Simulation summary

crystal & system & theory & remark & O 1s BE shift (initial state only) vs. mean O BE of the defect-free film [eV] & defect-induced initial-state shift in the O 1s binding energy of the same atom [eV] \\
\hline
amorphous In-Zn mixed oxide with a molar In-to-Zn ratio of 2:1 & O atom (bonded to 1 In and 3 Zn; 3.36 Å from the defect) at interstitial H (charge +1; as a hydroxyl; nearest metals Zn at 2.4 Å, Zn at 2.5 Å, Zn at 2.5 Å, In at 2.8 Å and Zn at 2.9 Å) & r2SCAN & not checked against measurements; a learned potential made the glass; without the cell's charged background, about 0.2 eV higher per unit of positive charge; with the core hole its sign may differ & 0.28 & 0.05 \\
amorphous In-Ga oxide (In:Ga = 2:1) & O atom (bonded to 2 In and 1 Ga; 2.93 Å from the defect) at an O vacancy holding one H (charge +1; as H on metal; the missing O was bonded to 1 In and 2 Ga; nearest metals Ga at 1.8 Å, Ga at 2.0 Å, In at 2.6 Å, In at 3.3 Å and In at 3.3 Å) & r2SCAN & not checked against measurements; a learned potential made the glass; without the cell's charged background, about 0.2 eV higher per unit of positive charge; with the core hole its sign may differ & 0.04 & 0.10 \\
amorphous InGaZnO_x (In/Ga/Zn molar ratio 1/4/1) & O atom (bonded to 1 In, 1 Ga and 1 Zn; to 2 In and 1 Ga without the defect; 3.62 Å from the defect) at interstitial H (charge -1; as a hydroxyl; nearest metals Ga at 2.4 Å, Ga at 2.5 Å, Ga at 2.6 Å, Ga at 3.0 Å and In at 3.1 Å) & r2SCAN & not checked against measurements; a learned potential made the glass; metals trap two of the electrons, and in HSE06 such forms are almost never as stable as charge +1; without the cell's charged background, about 0.2 eV higher per unit of positive charge; with the core hole its sign may differ & -1.14 & -1.34 \\
amorphous In-Ga mixed oxide with a molar In-to-Ga ratio of 1:2 & O atom (bonded to 1 In and 2 Ga; 3.44 Å from the defect) at an O vacancy (charge 0; the missing O was bonded to 3 In and 1 Ga; nearest metals Ga at 1.8 Å, In at 2.0 Å, In at 2.0 Å, In at 2.8 Å and In at 3.6 Å) & r2SCAN & not checked against measurements; a learned potential made the glass; with the core hole its sign may differ & -0.13 & 0.03 \\
amorphous Ga-Zn oxide (Ga:Zn = 1:2) & O atom (bonded to 2 Ga and 1 Zn; 3.65 Å from the defect) at interstitial H (charge +1; as a hydroxyl; nearest metals Ga at 2.4 Å, Zn at 2.4 Å, Zn at 2.5 Å, Zn at 2.9 Å and Zn at 3.0 Å) & r2SCAN & not checked against measurements; a learned potential made the glass; includes a lasting rearrangement of the glass; without the cell's charged background, about 0.2 eV higher per unit of positive charge; with the core hole its sign may differ & 0.30 & 0.03 \\
amorphous InGaZnO_x (In/Ga/Zn molar ratio 3/2/1) & O atom (bonded to 2 In and 1 Ga; 3.16 Å from the defect) at an O vacancy (charge 0; the missing O was bonded to 1 In and 2 Ga; nearest metals In at 1.7 Å, Ga at 1.8 Å, Ga at 2.6 Å, Ga at 3.1 Å and In at 3.8 Å) & r2SCAN & not checked against measurements; a learned potential made the glass; with the core hole its sign may differ & -0.25 & 0.02 \\